Calculated properties

With r2SCAN+rVV10, we obtain for an unsupported (100) nanosheet comprising 6 cationic layers of antipolar Pbca-Hf$_{0.5}$Zr$_{0.5}$O$_{2}$ (planes indexed in a 10.0 × 5.2 × 5.1 Å lattice, alternating hafnium and zirconium planes, 2 Cl replacing oxygen at each of 1 site(s) per 27 Å² per face) (remark: not checked against measurements) an average cation Bader charge in cation layer 1 from the surface (averaged over both surfaces) of 2.57 e, an average cation Bader charge in cation layer 2 from the surface (averaged over both surfaces) of 2.67 e and an average cation Bader charge in cation layer 3 from the surface (averaged over both surfaces) of 2.67 e.